Computed values

Formula & Symmetry & Theory & Formation energy per atom [eV per atom] \\
\hline
tetragonal Rb2PtCl4 & No. 123 & r2SCAN+rVV10 & -1.62 \\